| Formula | Space group | Theory | Remark | Mixing energy relative to Sr2NF and Ca2NF in the Fd-3m structure [meV/atom] |
|---|---|---|---|---|
| Sr3Ca5N4F4 | Cm | PBEsol+D3(BJ) | doubtful: it includes the strain energy of another functional's geometry | 25.73 |